- NiCoPd$_3$Al intermetallic (P-6m2, No. 187), on the lattice of NiAuPd3Al: TASK calculated band-gap energy 0.00 eV
- NiCuO6 (R-3), on the lattice of NiCuF6: DFT (LDA) calculated band-gap energy 0.00 eV
- S$_4$SnTe (P2/m, No. 10), +3% shear strain between [100] and [010]: rev-vdW-DF2 calculated band-gap energy 0.56 eV
- palladium ruthenium fluoride (PdRuF$_6$) (P312, No. 149): hybrid DFT (HSE06) calculated band-gap energy 0.00 eV
- hafnium aluminum fluoride (HfAl$_2$F$_8$) (C2/m, No. 12): DFT (PBEsol) calculated band-gap energy 2.57 eV
- AlB$_5$N$_4$P$_2$ (R3, No. 146): rMS-RPBEl calculated band-gap energy 2.59 eV
- HfZr2SiC4 (P3m1), at 2.5 GPa: DFT (PBEsol) calculated band-gap energy 0.59 eV
- ordered Hf$_{0.5}$Ti$_{0.5}$Cr$_2$ (Pmma, No. 51), -3% uniaxial strain along [100]: DFT (r2SCAN) calculated band-gap energy 0.00 eV
- iridium copper nitride (IrCuN$_4$) (Cmmm, No. 65): HISS calculated band-gap energy 0.00 eV
- thallium oxide (Tl$_2$O) (R-3m, No. 166): rev-vdW-DF2 calculated band-gap energy 0.49 eV
- C4H9N (P21/c): rVV10 calculated band-gap energy 3.91 eV
- S$_3$SeSn$_2$TaTe$_2$ (Cm, No. 8): hybrid DFT (HSE06) calculated band-gap energy 0.00 eV